Computed values

r²SCAN run on ZrO2 covered by Pt3Hf (remark: a learned potential made the glass; this method failed a lab check: effective work function on HfO₂) finished: EWF = 4.638 eV
r²SCAN run on Ba3W on amorphous Al2O3 (remark: a learned potential made the glass; this method failed a lab check: effective work function on HfO₂) finished: EWF = 3.304 eV
r²SCAN run on ZrO2 covered by AuMo (remark: a learned potential made the glass; this method failed a lab check: effective work function on HfO₂) finished: EWF = 4.370 eV
r²SCAN run on Al2O3 covered by Ga3Mo (remark: a learned potential made the glass; this method failed a lab check: effective work function on HfO₂) finished: EWF = 3.976 eV
r²SCAN run on Al2O3 covered by largely disordered Au3Re, with 4.5 O/nm² at the interface (remark: a learned potential made the glass; this method failed its lab check) finished: EWF = 6.325 eV
r²SCAN run on Al2O3 covered by largely disordered NiZr, with 4.5 O/nm² at the interface (remark: a learned potential made the glass; this method failed its lab check) finished: EWF = 3.936 eV
r²SCAN run on HfO2 covered by crystalline Ni3Ru (remark: a learned potential made the glass; this method failed its lab check) finished: EWF = 4.529 eV
r²SCAN run on ZrO2 covered by Ca3Sb (remark: a learned potential made the glass; this method failed a lab check: effective work function on HfO₂) finished: EWF = 3.574 eV
r²SCAN run on Al2O3 covered by crystalline Ta3W, with 7 O/nm² at the interface (remark: a learned potential made the glass; this method failed its lab check) finished: EWF = 4.349 eV
r²SCAN run on crystalline Al3V on amorphous ZrO2 with 4.5 O/nm² between them (remark: a learned potential made the glass; this method failed its lab check) finished: EWF = 3.671 eV
r²SCAN run on ZrO2 covered by largely disordered Zn, with 7 O/nm² at the interface (remark: a learned potential made the glass; this method failed its lab check) finished: EWF = 4.438 eV
r²SCAN run on HfO2 covered by largely disordered Sr3Ag, with 4.5 O/nm² at the interface (remark: a learned potential made the glass; this method failed its lab check) finished: EWF = 3.461 eV
r²SCAN run on Cr3La on amorphous Al2O3 (remark: a learned potential made the glass; this method failed a lab check: effective work function on HfO₂) finished: EWF = 3.351 eV
r²SCAN run on ZrO2 covered by Ni3Ir (remark: a learned potential made the glass; this method failed a lab check: effective work function on HfO₂) finished: EWF = 4.465 eV
r²SCAN run on Al2O3 covered by crystalline Hf (remark: a learned potential made the glass; this method failed its lab check) finished: EWF = 3.605 eV
r²SCAN run on ZrO2 covered by NiTa (remark: a learned potential made the glass; this method failed a lab check: effective work function on HfO₂) finished: EWF = 3.976 eV